Simulation summary

At the LC-ωPBE-D3(BJ)/SMD//B3LYP-D4 level, water attack on the SiN_x model cluster Si(NH$_2$)$_2$(OH)-NHSiH$_3$ in the aqueous phase with rupture of the Si–N bond (+6 explicit H2O, pure H2O, associative) (remark: this method missed its lab check) shows a free energy of the pre-reaction complex with respect to the isolated reactants at 25 °C of 10.1 kJ/mol, a free energy of intermediate 1 (adduct) at 25 °C with respect to the separated reactants of 45.6 kJ/mol, a relative Gibbs energy of the adduct INT2 (25 °C, separated reactants as zero) of 41.5 kJ/mol, a ΔG(separated reactants → adduct IM3) at 25 °C of -10.3 kJ/mol, a TS4 Gibbs energy ΔG referenced to the separate reactants at 25 °C (transfer of hydrogen) of 18.5 kJ/mol and a relative Gibbs energy of intermediate 4 (adduct, 25 °C, separated reactants taken as zero) of 14.2 kJ/mol.
According to ωB97X-D3(BJ), an intermediate of the gas-phase ligand exchange Ir(EtCp)(cod) + AlCl3 → Ir(cod)Cl + Al(EtCp)Cl2 (singlet, with both the old and the new bonds; cod: 1,5-cyclooctadiene) has a distance between the Al and C atoms that become bonded in the reaction of 2.02 angstrom and a Mayer bond index of the Al-C bond that the reaction creates of 0.93.
According to HISS, a substitutional Pt dopant in cubic diamond (carbon) (net magnetization 1 μB (q = +1), 0 μB (q = 0)) (remark: the spin is unsure; such values missed their lab check) has a 0 K emission peak width (FWHM) for capture of a VBM hole by the 0 charge state of 0.23 eV.
According to LC-ωPBE-D3(BJ)/SMD//B3LYP-D4, the OH⁻-mediated aqueous cleavage, with N(CH$_3$)$_4$⁺, of the Si-Si bond of SiH-Si at a cage corner, in a ten-atom silicon cluster model capped with H mimicking a (111) face (microsolvated by 3 additional H2O, c(preassociated etchant) = 1 mol/L, associative path) (remark: this method missed its lab check; the change with temperature is unreliable) has a common logarithm of the transition-state theory (TST) rate per bond per second with 1 molar pre-associated etchant at 80 °C of 1.8.
According to RPBE//rev-vdW-DF2, the reaction Pt(CH3)2(CO)2* → Pt(CH3)(CO)2* + CH3* on Si-terminated PtSi(011) (axes b < a < c) precovered with 2.5 H per nm² (surface cell area 1.58 nm²) (remark: it may split as it lands) has a reaction barrier measured from the adsorbed reactant of 0.37 eV.
At the ωB97M-V//ωB97X-D3(BJ) level, the protonolysis reaction Nb(CH$_3$O)$_5$(g) + HCl(g) → Nb(CH$_3$O)$_4$Cl(g) + CH$_3$OH(g) shows an Eckart tunnelling correction κ for the highest-energy TS at 100 °C of 1, an Eckart tunnelling correction κ for the highest-energy TS at 200 °C of 1, an Eckart tunnelling correction κ for the highest-energy TS at 300 °C of 1 and an Eckart tunnelling correction κ for the highest-energy TS at 400 °C of 1.
According to optB88-vdW//rev-vdW-DF2, CH2 adsorbed on Al/Co-terminated CoAl(110) precovered with 7.7 CH3 per nm² (0.91 nm² cell) (remark: the same calculation in rev-vdW-DF2 missed its lab check on clean surfaces) has a formation energy w.r.t. CH$_4$(g) + H$_2$(g) of 1.75 eV and a shift in adsorption energy vs. the clean surface (positive if weaker) of 0.85 eV.
According to r2SCAN meta-GGA, Si on Hf's site next to Sr on Hf's site in monoclinic HfO2 (P21/c) (in its lowest form at each charge) (remark: not checked against measurements) has a P$_{min}$ (q = -2, E$_F$ at VBM), lowest principal value of the elastic dipole tensor P$_{ij}$ (P > 0 for expansion) of 0.9 eV, an intermediate principal component of the defect elastic dipole in charge state -2, Fermi energy at the valence-band maximum, positive for a defect that expands the host of 20.1 eV and a highest principal component of the elastic dipole tensor, P$_{max}$ (charge state -2, Fermi level at the valence band maximum, positive for expansion of the host) of 26.5 eV.